DFT results

Calculations on the initial uptake of MoOCl4 with no inhibitor on Si(100)-(2×1), with one NH2 and one H on each dimer, and every NH2 on the same side of the row versus amorphous SiO2 with 4.1 OH per nm² (gas-phase precursor at a pressure of 10 Pa) with transition-state theory on rev-vdW-DF2//r²SCAN+rVV10 (no better than guessing on published processes) (remark: this method missed its lab check on sticking probabilities; first steps on ideal surfaces, not a film's selectivity; one patch of a glass that a learned potential made; the slab has a lower form; this approach missed its lab check on selectivity) yield a decimal logarithm of the uptake rate on nitridated Si relative to that on SiO2 at 250 °C of 2.2, a decimal logarithm of the uptake rate on nitridated Si relative to that on SiO2 at 400 °C of 2.1 and a decimal logarithm of the uptake rate on nitridated Si relative to that on SiO2 at 550 °C of 1.7.